Calculations on a C atom (in C4H11GaN2; bonded to 2 H and N) of the adsorbed product of the step O-Ga(NMe2)2* + H → O-Ga(NMe2)(NMeCH2)* + H2 (earlier: Ga(NMe2)3 monomer binds at O-H and loses NMe2 as HNMe2) on low-cristobalite SiO₂ (101) facet terminated by single silanols at 4.9/nm² (at a coverage of 0.61/nm²) with HSE06 ΔSCF on r2SCAN+rVV10 geometries (remark: its lab check passed, but had no case like this; the product may have lower forms) yield a core-level C 1s binding energy (from the vacuum level of the adsorbate-free surface, calibrated to one measured line) of 290.26 eV.
With r2SCAN ΔSCF on r2SCAN+rVV10 geometries, we obtain for a C atom (in a molecule with no bond to the surface; bonded to 3 H and Hf; one of 2 alike) of intact adsorbed HfCp2Me2 on amorphous Al2O3 with 7.2 OH per nm² (coverage 0.90 per nm²) (remark: its lab check passed, but had no case like this; one small patch, and a learned potential made the glass; the surface is metastable, as it has a lower form) a core-level C 1s binding energy (from the vacuum level of the adsorbate-free surface, calibrated to one measured line) of 287.81 eV.